DFT results

- Ti2NbAl9 in C2/m, +1% (001) biaxial strain: r2SCAN maximum first-shell bond length around niobium 2.900 angstrom, out-of-plane strain normal to (001) -0.548 %
- R-Nb2O5 in C2/m, uniaxial strain ε = +1.2% along [001]: HSE06 (remark: doubtful: two programs disagree under PBEsol) maximum first-shell bond length around niobium 2.260 angstrom
- Sc2TaNbO8 in Pnc2: r2SCAN maximum first-shell bond length around niobium 2.148 angstrom
- SnNb2O6 in C2/c, +3% biaxial strain in the (001) plane: r2SCAN maximum first-shell bond length around niobium 2.214 angstrom, out-of-plane strain normal to (001) -2.085 %
- Ti3Ta2NbGe4 in Amm2, +1% (001) biaxial strain: r2SCAN maximum first-shell bond length around niobium 2.747 angstrom, out-of-plane strain normal to (001) -0.665 %
- NbPd2 in Immm, at a pressure of 6 GPa: r2SCAN maximum first-shell bond length around niobium 2.800 angstrom, ΔV/V -2.647 %
- Ta2Nb4As3Bi3 in Cm, -1.5% (100) biaxial strain: r2SCAN maximum first-shell bond length around niobium 2.876 angstrom, out-of-plane strain normal to (100) 1.664 %
- NbAu5 in Cmmm, +1% biaxial strain in the (001) plane: r2SCAN maximum first-shell bond length around niobium 2.974 angstrom, out-of-plane strain normal to (001) -1.558 %
- VNbCN in C2/m, at a pressure of 6 GPa: r2SCAN maximum first-shell bond length around niobium 2.202 angstrom, ΔV/V -1.930 %
- NbMoW5 in Cm, -3% (001) biaxial strain: r2SCAN maximum first-shell bond length around niobium 2.869 angstrom, out-of-plane strain normal to (001) 3.255 %
- Ti5Nb in Amm2, -3% uniaxial strain along [001]: r2SCAN maximum first-shell bond length around niobium 3.539 angstrom, strain averaged over the two transverse directions 1.144 %
- Nb3MoAs6 in Cm, at 6 GPa: r2SCAN maximum first-shell bond length around niobium 2.678 angstrom, ΔV/V -5.514 %
- Nb3W2Mo3 in Immm, -2% (001) biaxial strain: r2SCAN maximum first-shell bond length around niobium 3.204 angstrom, out-of-plane strain normal to (001) 1.839 %
- Nb6Cr2Sn in Imm2, +1.5% biaxial strain in the (001) plane: r2SCAN maximum first-shell bond length around niobium 3.392 angstrom, out-of-plane strain normal to (001) -1.431 %
- TiHf2NbO8 in Cm, +1.2% uniaxial strain along [001]: r2SCAN maximum first-shell bond length around niobium 2.068 angstrom, strain averaged over the two transverse directions -0.413 %
- BiNbO4 in Cmc2_1, uniaxial strain ε = -1% along [010]: r2SCAN maximum first-shell bond length around niobium 2.184 angstrom, strain averaged over the two transverse directions 0.097 %